crystal, symmetry, method, remark, result
Ca3SrNb2O9, No. 164, AM05, doubtful, hole effective mass mh* harmonically averaged over directions 1.901 m_0
Ag2GaBS4, No. 82, LDA, -, hole effective mass mh* harmonically averaged over directions 0.718 m_0; GH 25.09 GPa; Young's modulus (Voigt–Reuss–Hill average) 69.25 GPa; C11 126.2 GPa; C12 86.06 GPa